| compound | functional | remark | result |
|---|---|---|---|
| BO* → B* + O* on Al/Rh-terminated RhAl(110) | RPBE//rev-vdW-DF2 | - | activation barrier from the adsorbed reactant 2.12 eV |
| elementary step IrCl(CO)$_{2}$* + * → Ir(CO)$_{2}$* + Cl* on Ir(111) | rev-vdW-DF2 | this method missed its lab check | activation barrier from the adsorbed reactant 0.33 eV |
| Ru(CH$_{3}$NC(CH$_{2}$)NCH$_{3}$)* → Ru* + CH$_{3}$NC(CH$_{2}$)NCH$_{3}$* on Ru(10$\bar{1}$1) | RPBE//rev-vdW-DF2 | - | activation barrier from the adsorbed reactant 0.89 eV |
| dissociation of adsorbed cyclo[CH$_{2}$CH$_{2}$CH$_{2}$CH$_{2}$CH$_{2}$] into cyclo[CH$_{2}$CH$_{2}$CH$_{2}$CH$_{2}$CH]* and H* on Co(0001) | RPBE//rev-vdW-DF2 | the reactant is unbound in this method, so this means little | activation barrier from the adsorbed reactant 1.15 eV |
| SiCl2CH3(ads) → SiClCH3(ads) + Cl(ads) on Si-terminated Mo3Si(110) | RPBE//rev-vdW-DF2 | - | activation barrier from the adsorbed reactant 0.39 eV |
| elementary step SiH$_{2}$Br$_{2}$* + * → SiHBr$_{2}$* + H* on Mo(111) | r2SCAN+rVV10//rev-vdW-DF2 | the same calculation in rev-vdW-DF2 missed its lab check; it probably has a faster way to split; the saddle is mainly another motion than the bond's breaking; further bonds break past the saddle | activation barrier from the adsorbed reactant 0.02 eV; energy of the transition state relative to the gas-phase reactant -0.99 eV |
| splitting of surface-bound SiI$_{2}$N(C(CH$_{3}$)(NCH$_{3}$))(CH$_{3}$) into surface-bound SiIN(C(CH$_{3}$)(NCH$_{3}$))(CH$_{3}$) and one iodine adatom on the NiSi(111) face terminated by both nickel and silicon | optB88-vdW//rev-vdW-DF2 | the same calculation in rev-vdW-DF2 missed its lab check | activation barrier from the adsorbed reactant 0.16 eV |
| loss of the CH$_{3}$N(CH$_{3}$)CHCH(CH$_{3}$)O ligand from Ni(CH$_{3}$N(CH$_{3}$)CHCH(CH$_{3}$)O)* to give Ni* + CH$_{3}$N(CH$_{3}$)CHCH(CH$_{3}$)O* on the Si termination of NiSi$_{2}$(111) | r2SCAN+rVV10//rev-vdW-DF2 | the same calculation in rev-vdW-DF2 missed its lab check | activation barrier from the adsorbed reactant 0.76 eV |
| Ta(CO)_ads → Ta_ads + CO_ads step on the Al-terminated Al$_{3}$Ta(110) surface | optB88-vdW//rev-vdW-DF2 | the same calculation in rev-vdW-DF2 missed its lab check | activation barrier from the adsorbed reactant 1.60 eV |
| NH$_{3}$* decomposition to NH$_{2}$* + H* on the Si termination of C49-TiSi$_{2}$(021) in the a < c < b cell setting | optB88-vdW//rev-vdW-DF2 | the same calculation in rev-vdW-DF2 missed its lab check | activation barrier from the adsorbed reactant 0.64 eV; energy of the transition state relative to the gas-phase reactant -0.11 eV |
| Al(CH$_{3}$CH(CH$_{2}$)CH$_{3}$)3Br* → Al(CH$_{3}$CH(CH$_{2}$)CH$_{3}$)2Br* + CH$_{3}$CH(CH$_{2}$)CH$_{3}$* on the Al-terminated Al$_{3}$Ti(110) surface | rev-vdW-DF2 | this method missed its lab check; only an estimate, as no saddle converged | activation barrier from the adsorbed reactant 0.45 eV |
| CH$_{2}$CNH* → CH$_{2}$CN* + H* step on the Ni-terminated δ-Ni$_{2}$Si(100) slab (axes b < a < c) | r2SCAN+rVV10//rev-vdW-DF2 | the same calculation in rev-vdW-DF2 missed its lab check | activation barrier from the adsorbed reactant 1.19 eV; energy of the transition state relative to the gas-phase reactant -1.10 eV |